PET-OMat-S (machine-learned potential) predicts that orthorhombic SrAg2GeS4 in I222, No. 23 (remark: without LO-TO splitting) has an ω_max(Γ) of 363 cm-1. DFT (PBEsol) gives Ba2Ca2SiGeTe8 in Pm (remark: without LO-TO splitting) an ω_max(Γ) of 363 cm-1.